First-principles data

formula & symmetry & method & remark & result \\
\hline
K$_{3}$Cl$_{2}$I & P-3m1, #164 & MACE-MPA-0+D3(BJ) (machine-learned potential) & - & G$_{Hill}$ 8.30 GPa; Young's modulus (Voigt–Reuss–Hill average) 21.45 GPa; C$_{11}$ 29.06 GPa; C$_{12}$ 11.88 GPa; C$_{13}$ 13.27 GPa; C$_{33}$ 21.03 GPa \\
FeCo$_{4}$Ge & C2/m, #12 & SevenNet-l3i5 (machine-learned potential) & - & G$_{Hill}$ 57.99 GPa; Young's modulus (Voigt–Reuss–Hill average) 158.2 GPa; Poisson's ratio from the Hill-averaged bulk and shear moduli 0.364; polycrystalline longitudinal sound velocity 5.535 km/s; shear sound speed (polycrystalline) 2.558 km/s; Debye temperature (elastic) 381.5 K \\
La$_{4}$Pd$_{2}$Ag$_{5}$ & P2/m, #10 & MACE-MPA-0 (machine-learned potential) & - & G$_{Hill}$ 16.04 GPa; Young's modulus (Voigt–Reuss–Hill average) 43.67 GPa; Poisson's ratio from the Hill-averaged bulk and shear moduli 0.361; polycrystalline longitudinal sound velocity 3.086 km/s; shear sound speed (polycrystalline) 1.437 km/s; Debye temperature (elastic) 163.9 K \\
YTiCu$_{2}$Pd$_{4}$ & Pmm2, #25 & SevenNet-l3i5 (machine-learned potential) & doubtful: it relaxed to a cell whose proportions differ from the given one's by over 8% & G$_{Hill}$ 20.48 GPa; Young's modulus (Voigt–Reuss–Hill average) 58.23 GPa; highest Γ-point phonon frequency of the simulation cell 194.0 1/cm; formation energy referenced to the Pmm2 phases of YTiPd$_{6}$ and YTiCu$_{6}$ -66.12 meV per atom; Poisson's ratio from the Hill-averaged bulk and shear moduli 0.422; polycrystalline longitudinal sound velocity 4.117 km/s \\